Computed values

TaTi3Si4 [Pmmm], at 1.5 GPa by RPBE -> near-Fermi-level density of states (DOS, window half-width ≈ 0.2 eV) 0.591 states/eV per atom